Crystal  Space group  Case  Functional  Remark  Result  experiment
PbZrN2  P3m1, trigonal  -  PBE+D3(BJ)  without LO-TO splitting  highest zone-center phonon frequency 698 cm-1  -
PbZnSe2  R-3m  -1.2% biaxial strain in the (0001) plane  PBEsol  -  volume 22.7 Å³/atom  -
Ag3In4  I4/mmm, tetragonal  -1.5% axial strain in the [001] direction  PBEsol  -  volume 21.3 Å³/atom  -
HfTiSi2  P2_1/m, monoclinic  -1% axial strain in the [010] direction  LDA  -  lattice constant a 5.074 Å; lattice constant b 3.623 Å; lattice constant c 6.662 Å; density 7.661 g/cm³; mean distance to the nearest neighbour 2.494 Å; shortest distance from Hf to its first shell of neighbours 2.612 Å  -
Ga2Al2Sb3As  R3m, rhombohedral  biaxially strained by +0.5% in the (11-20) plane  PBE  -  strain normal to the (11-20) plane -0.279 %  -
NaNiNO4  Pnma, orthorhombic  -  PBE+U  -  volume 13.0 Å³/atom  -
Cd5ZnTe6  P3m1, trigonal  +2.25% biaxial (11-20) strain at constant perpendicular cell length  LDA  -  mean electron effective mass 0.05 m_e  -
CdSc2S4  I-4, tetragonal  -  PBE0  -  theoretical band gap 4.17 eV  CdSc2S4 (spinel, Fd-3m): band gap = 2.3 eV
Gd6Fe7Pt16  Fm-3m, cubic  -  PBE+U  -  volume 17.5 Å³/atom  -
FePtNi  P3m1, trigonal  biaxially strained by -2% in the (0001) plane  PW91  -  density of states within about 0.2 eV of the Fermi level 0.866 states/eV per atom; mean Fermi velocity 3.980 10⁵ m/s; spin polarisation near the Fermi level -57.55 %; largest spin moment on one atom 2.752 μB; energy relative to the unstrained cell 14.80 meV/atom; mean in-plane stress, positive in tension -9.274 GPa  -
BaIrAgIn2  I4mm  +0.5% uniaxial strain along [110]  PBEsol  -  density of states within about 0.2 eV of the Fermi level 0.582 states/eV per atom; energy relative to the unstrained cell 0.042 meV/atom; uniaxial stress, positive in tension 0.188 GPa  -
Ga2AlPAs2  P3m1, trigonal  -  PBE  -  mean electron effective mass 0.06 m_e  -
CoI2  -  sheet, on the lattice of FeI2  r2SCAN  doubtful  electron affinity 4.96 eV  -
MoS2  -  sheet  r2SCAN  -  electron affinity 4.39 eV  -
NiIr2  Immm, orthorhombic  -  PET-OMat-S (machine-learned potential)  -  volume 13.4 Å³/atom  -
Ni3Sn2Sb2  Cm, monoclinic  -  r2SCAN  doubtful: it includes the strain energy of another functional's geometry  formation energy -0.17 eV/atom  -
manganese monotelluride  P6_3/mmc, hexagonal  biaxially strained by +1% in the (0001) plane  AM05  -  net magnetic moment 0.00 μB/atom  -
Ge5Si11  Pm  -  PBE  -  theoretical smallest direct gap 0.380 eV  -
spinel nickel(II) chromite  Fd-3m, cubic  -0.75% axial strain in the [001] direction  MACE-MPA-0 (machine-learned potential)  -  energy relative to the unstrained cell 0.325 meV/atom; uniaxial stress, positive in tension -1.290 GPa  -
Al5P4As  I-4m2, tetragonal  -  LAK  -  volume 21.3 Å³/atom  -
Rb4HCl3  P4/mmm  -  PET-MAD-S 1.6 (machine-learned potential)  -  lowest optical phonon at the zone centre (negative if imaginary) 29.97 cm⁻¹  -
Hf2SnSiO8  I-4m2  -2% biaxial strain in the (100) plane  PBE  -  volume 11.9 Å³/atom  -
calcite-type gallium orthoborate  -  -0.5% axial strain in the [1-100] direction  PBEsol  -  energy relative to the unstrained cell 0.270 meV/atom; uniaxial stress, positive in tension -1.729 GPa  -
SnAl2HfO6  P4/mmm, tetragonal  -  MACE-MPA-0 (machine-learned potential)  -  elastic constant C44 127.8 GPa; Poisson's ratio (Hill average) 0.253; longitudinal speed of sound in a polycrystal 6.924 km/s; transverse speed of sound in a polycrystal 3.981 km/s; elastic Debye temperature 603.7 K  -